First-principles data

ilmenite phase of RbNbO3, stress σ = 0; PBEsol (remark: not checked against measurements; the perovskite cell is probably only metastable; the ilmenite-type cell's phonons weren't tested); energy relative to perovskite -102.5 meV per formula unit